Q: What does r2SCAN+rVV10 give for the reaction O-Ta(NMe2)4* + N2H4 → O-Ta(NMe2)3(NHNH2)* + HNMe2 (co-reactant's ligand exchange; following O-H* + Ta(NMe2)5 → O-Ta(NMe2)4* + HNMe2; the grafted Ta is bonded to one O of the surface) on low-cristobalite SiO2(101) carrying 4.9 single (Q³) SiOH groups per 100 Å² (simulation cell of area 1.63 nm²)?
A: The change in outward dipole moment per cell from the pre-reaction to the post-reaction surface (any gaseous product removed) is 0.31 e Å.

Task: estimate the r2SCAN+rVV10 result for the reaction Si-H* + Ta(NMe2)5 → Si-Ta(NMe2)4* + HNMe2 (ligand exchange on a hydrogen-ended surface) on silicon (111) surface with one Si–H bond per top-layer atom (simulation cell of area 1.15 nm²).
Answer: change in outward dipole moment per cell from the pre-reaction to the post-reaction surface (any gaseous product removed) 1.05 e Å

Task: estimate the r2SCAN+rVV10 result for the etch step (*C)2(*CH)CH + H2O(g) → (*C)2(*CH)C(OH) + H2(g) (H2O replacing H) on diamond(100)-(2×1) with 1 H per dimer carbon (2 per dimer) (in-plane cell area of 1.01 nm²).
Answer: outward dipole moment of the cell at the TS relative to the unreacted surface -0.43 e Å and change in outward dipole moment per cell after the reaction step and removal of any gaseous product, relative to the surface before the step -0.05 e Å

Q: What does r2SCAN+rVV10 give for the etch step *Zr + *OH + HF(g) + NH3(g) → *Zr-F + H2O(g) + NH3(g) (HF turning OH into H2O, with NH3 as the proton's relay) on hydroxylated monoclinic ZrO2(-111) with 2.3 terminal OH, 2.3 bridging OH and 2.3 H2O per nm² (in-plane cell area of 1.33 nm²) (remark: the saddle covers only a later part of the step)?
A: The outward dipole moment of the cell at the TS relative to the unreacted surface is 0.46 e Å.

Task: estimate the r2SCAN+rVV10 result for the etch step (*Ge)3GeBr + H(g) → (*Ge)2GeHBr + *Ge• (H• breaking the Ge-Ge back bond) on slab of Ge(111) whose top-layer atoms are each capped with one Br (in-plane cell area of 1.25 nm²).
Answer: outward dipole moment of the cell with the products adsorbed, relative to the unreacted surface 0.01 e Å

Q: What does r2SCAN+rVV10 give for the reaction F* + H* → HF(g) (recombinative desorption) at facing atoms of two dimer rows (Si-F and Ge-H) on otherwise H-covered Si(001)-2×1 (2.36 nm² cell) (remark: a state with two lone dangling bonds may have a lower, spin-polarized form)?
A: The change in outward dipole moment per cell from the pre-reaction to the post-reaction surface (any gaseous product removed) is 0.10 e Å.

Q: What does r2SCAN+rVV10 give for the reaction AlCl3 → AlCl2* + Cl* (dissociative adsorption) on bare wurtzite ZnO(10-10) (simulation cell of area 1.34 nm²)?
A: The change in the cell's outward dipole with the products adsorbed, from the surface before the step is -0.22 e Å.

Q: What does r2SCAN+rVV10 give for the reaction NH3 → NH2* + H* (dissociative adsorption) on bare monoclinic HfO2(-111) (simulation cell of area 1.31 nm²)?
A: The change in the cell's outward dipole with the products adsorbed, from the surface before the step is 0.11 e Å.